Computed values

HfPN3 in C2/c was studied in r²SCAN, where its occupation n_5d per Hf atom equals 2.0, its centroid of the occupied Hf 5d PDOS (E_VBM = 0) equals -3.58 eV, its occupation n_3p per P atom equals 1.3, its centroid of the occupied P 3p PDOS (E_VBM = 0) equals -6.23 eV, its occupation n_2p per N atom equals 4.3 and its centroid of the occupied N 2p PDOS (E_VBM = 0) equals -3.27 eV. K2Mg(SO4)2·6H2O in P21/c was studied in HSE, where its calculated energy gap equals 7.13 eV. RbPbSb in P63mc was studied in HSE, where its calculated energy gap equals 0.64 eV. Within r²SCAN, HfPdCuAl in F-43m is found to have a distance between the nearest hafnium and copper atoms of 2.72 angstrom, a distance between the nearest hafnium and palladium atoms of 2.72 angstrom and a distance between the nearest palladium and aluminum atoms of 2.72 angstrom. Y12Ni6Te in Im-3 was studied in r²SCAN, where its average Bader volume of Y equals 20.7 Å^3, its average Bader volume of Ni equals 26.6 Å^3 and its average Bader volume of Te equals 45.4 Å^3. Within r²SCAN, HfTi4Ni in P4/mmm is found to have an interband part of Im ε(ω) at a photon energy of 3 eV of 15 and an interband part of Im ε(ω) at a photon energy of 5 eV of 8.4. Li2CeNpF8 in I-4 was studied in r²SCAN+U, where its ΔH_f equals -3.92 eV atom⁻¹. InSbI4 in C2/m was studied in r²SCAN+rVV10, where its CBM effective mass equals 0.51 mₑ. Within r²SCAN, Cr2P3 in C2/m is found to have an average volume per atom of 14.6 Å³ per atom. Within r²SCAN+U, Mn3O5F in C2/m is found to have an average Bader volume of Mn of 7.0 Å^3, an average Bader volume of O of 11.3 Å^3 and an average Bader volume of F of 10.6 Å^3. Within HSE, C20H22N4O6S2 in P-1 is found to have a calculated min. direct gap of 3.13 eV and a calculated band-gap energy (incl. SOC) of 3.12 eV. Within r²SCAN+U, V3O5F in P21 is found to have an intraband plasma frequency of 0.21 eV, an rms electron group velocity at E_F of 0.86 ×10⁵ m/s, a smallest principal plasma frequency of 0.05 eV, a largest principal plasma frequency of 0.29 eV, a resistivity × MFP along the best axis of 580 ×10⁻¹⁶ Ω m² and a spin polarization of the current of 100 %. Within r²SCAN, the Mössbauer hyperfine parameters of 119Sn in SrMg2SnGe in I4mm is found to have a Sn Mössbauer shift δ (w.r.t. CaSnO3 or SnO2) of 1.87 mm/s, a QS(Sn) of -1.43 mm/s, an electric field gradient V_zz at Sn of 17.2 ×10²¹ V/m² and a Sn quadrupolar asymmetry parameter η_Q of 0.00. Within r²SCAN, Ba3Ag2In3 in C2/m is found to have a maximum ρλ over the transport axes of 46.8 ×10⁻¹⁶ Ω m². CuSb2Xe2F16 in P21/c was studied in r²SCAN+rVV10, where its electron effective mass at 7° from [101] equals 43 mₑ. Y4IrPd3 in Pmm2 was studied in r²SCAN, where its occupation n_4d per Y atom equals 1.9, its yttrium 4d band centre (filled states only, Fermi level at zero) equals -2.36 eV, its occupation n_4d per Pd atom equals 9.3, its palladium 4d band centre (filled states only, Fermi level at zero) equals -3.42 eV, its occupation n_5d per Ir atom equals 8.2 and its iridium 5d band centre (filled states only, Fermi level at zero) equals -2.31 eV. Within r²SCAN, YAu2Bi in Fm-3m is found to have an average Bader volume of Y of 15.4 Å^3, an average Bader volume of Au of 25.7 Å^3 and an average Bader volume of Bi of 24.8 Å^3. La2Se2S in Ibam was studied in r²SCAN+rVV10, where its distance between the nearest lanthanum and sulfur atoms equals 2.82 angstrom and its distance between the nearest lanthanum and selenium atoms equals 2.98 angstrom. Within r²SCAN, SrScO(BO3) in Pnma is found to have a Pugh's ratio B/G of 2.62, a P-wave velocity V_P of 6.81 km/s, a S-wave velocity V_S of 3.42 km/s, an average sound velocity of 3.84 km/s, a Debye temp. of 492 K and an amorphous limit of the lattice thermal conductivity of 1.4 W m-1 K-1. Within r²SCAN, Nb2WFe5B2 in P4/mbm is found to have a distance between the nearest iron and boron atoms of 2.10 angstrom, a distance between the nearest tungsten and iron atoms of 2.50 angstrom and a distance between the nearest niobium and boron atoms of 2.53 angstrom. Within r²SCAN, Ti2Ta4Ga3C3 in C2/c is found to have an occupation n_4p per Ga atom of 2.3, a gallium 4p band centre (filled states only, Fermi level at zero) of -3.24 eV, an occupation n_2p per C atom of 3.3 and a carbon 2p band centre (filled states only, Fermi level at zero) of -4.79 eV. SrPbZn2O2S2 in P3m1 was studied in r²SCAN shifted to the HSE06 gap, where its photon energy hν at the 1 per micron onset of direct absorption equals 3.39 eV, its calculated absorption threshold measured from the band-gap energy equals 0.07 eV, its photon energy hν at the 10 per micron onset of direct absorption equals 4.09 eV, its absorption coefficient at 589 nm from direct transitions equals 0.00 per μm and its ideal solar cell efficiency for a 0.5 μm thick absorber with direct absorption only equals 1.7 %. NaCoTiSe3 in P21/m was studied in r²SCAN, where its net magnetization equals 0.00 Bohr magnetons per atom. Within r²SCAN, LiSbO3 (lithium antimonate) in Pnna is found to have an elastic stiffness C11 of 288 GPa, an elastic stiffness C12 of 41.8 GPa, an elastic stiffness C13 of 95.1 GPa, an elastic stiffness C22 of 150 GPa, an elastic stiffness C23 of 76.2 GPa and an elastic stiffness C33 of 233 GPa.